DFT results

Cd5S4Se [I-4, No. 82]
functional: r²SCAN
average electron effective mass: 0.14 m0

Pb5SSe2Te2 [Imm2, No. 44]
functional: r²SCAN
calculated minimum direct band gap: 0.671 eV

Ca2Cu9Sr [C2/m, No. 12], (100) surface plane, slab thickness = 12.6 Å
functional: HSE06
work function: 3.16 eV

AlCuMg3PdY3 [P3, No. 143], neutral point defect Pd(Mg), 27-atom simulation cell, with respect to the elemental phases
functional: HSE06
remark: doubtful: it includes the strain energy of another functional's geometry
defect formation enthalpy ΔH_f: -1.01 eV

PtSnTi6 [Pm-3, No. 200], point defect Zn(Pt), 1/4 substitution
functional: r²SCAN
substitution energy: 2.07 eV

Zr3Ta2Ti3Si8 [Pm], neutral Ta vacancy (site 2 of 2), 32-atom cell
functional: PBEsol
mean density of states in a window of roughly ±0.4 eV centred on E_F: 0.417 states/eV per atom

YRhAl4Ge2 [R-3m], (11-20) surface, 4.1 Å film
functional: PBEsol
mean density of states in a window of roughly ±0.2 eV centred on E_F: 0.331 states/eV per atom

As4CdSi2Zn [I-4, No. 82]
functional: HSE06
V/N: 22.8 Å^3/atom